According to DFT-r2SCAN, an In atom (bonded to 5 O; 2.39 Å from the defect) at an O vacancy (charge 0; the missing O was bonded to 2 In and 2 Ga; nearest metals Ga at 1.7 Å, In at 1.8 Å, In at 2.4 Å, Ga at 2.5 Å and In at 3.3 Å) in low-density a-InGaZnO₄ (ρ = 5.53 g/cm³) (remark: not checked against measurements; a learned potential made the glass; with the core hole its sign may differ) has an initial-state In 1s binding-energy shift (relative to its element's mean in the defect-free film) of 0.28 eV and an initial-state In 1s binding-energy shift (relative to the same atom without the defect) of 0.16 eV.